Simulation summary

ZnGe2O5 (C2/c) / r2SCAN (remark: doubtful) / hole eff. mass (directional harmonic avg.): 2.422 m_e
Si$_{3}$C (Cmcm) / vdW-DF3-opt1 / near-Fermi-level density of states (DOS, window half-width ≈ 0.4 eV): 0.117 states/eV per atom
Ag$_{2}$In (010) surface (Pnma), 8.4 Å thick film / PBEsol (remark: doubtful) / near-Fermi-level density of states (DOS, window half-width ≈ 0.2 eV): 0.300 states/eV per atom
Ca$_{4}$GeTe$_{3}$S$_{2}$ (P1) / TASK (remark: doubtful) / average electron effective mass: 0.51 m_e
Cs2LaAgI6 (P-3m1), (10-10) surface, 21.7 Å film / HSE06 / theoretical bandgap energy: 3.48 eV
InAlB4N6 (P3m1) / HSE06 / theoretical largest E$_{g}$ near the Fermi energy: 1.241 eV / theoretical E$_{gap}$ (HOMO-LUMO): 1.241 eV
TiSn$_{4}$S$_{2}$Se$_{8}$ (P3m1), As-for-S substitution (AsS) (site 2 of 2), substituted fraction x = 1/6 / N12 / theoretical E$_{gap}$ (HOMO-LUMO): 0.000 eV
ScTiAl$_{6}$ (P4/mmm), neutral Al vacancy (VAl) (next to 8 Al, 2 Sc and 2 Ti), simulation box of 32 atoms / r2SCAN / average outward displacement of the defect's nearest neighbors: -0.021 Å / maximum change in position of a host atom: 0.085 Å
Zr$_{4}$NbGa$_{3}$ (I4/mcm), Ta-for-Zr substitution (TaZr), 6.25% Ta substitution / r2SCAN / unit cell dimension a: 10.74 Å / c-axis lattice parameter: 5.285 Å / average distance from the dopant site to its 15 nearest neighbors: 3.141 Å / change in average atomic volume: -0.953 %
Co$_{4}$Fe$_{3}$Ni (P-6m2) / SevenNet-l3i5 (machine-learned potential) / volume: 11.3 Å³ per atom
MnFe$_{2}$Ni$_{2}$ (R-3m), Ru-for-Fe substitution (RuFe), substituted fraction x = 1/14 / r2SCAN+rVV10 (remark: doubtful) / total spin moment m$_{s}$ of the cell: 74.89 μ_B
SrAg4 (I4/mmm) / r2SCAN+SOC / E$_{form}$: -0.13 eV/atom